Computed values

| formula | space group | experiment | theory | bulk modulus [GPa] |
|---|---|---|---|---|
| K2ZnTe2 | Ibam | - | r2SCAN+rVV10 | 21 |
| tetragonal FePtAl2 | P4/mmm | - | r2SCAN | 173 |
| monoclinic LiSi3B2 | Cm | - | r2SCAN | 112 |
| NbV5O15 | Cm | - | r2SCAN | 57 |
| orthorhombic BaPrAuS3 | Cmcm | - | r2SCAN+rVV10 | 57 |
| tetragonal CsKI2 | P4/mmm | - | r2SCAN+rVV10 | 12 |
| rhombohedral MgMnPt2O6 | R3 | - | r2SCAN+U | 174 |
| chalcopyrite ZnSiAs2 | I-42d | - | r2SCAN+rVV10 | 80 |
| Ta3W4B2 | Cmmm | - | r2SCAN | 296 |
| orthorhombic PdSeS | Pca21 | - | r2SCAN+rVV10 | 47 |
| rhombohedral MgWMoN4 | R3m | - | r2SCAN | 300 |
| zinc-blende BP | F-43m | bulk modulus 174 GPa (diamond-like) | r2SCAN+rVV10 | 171 |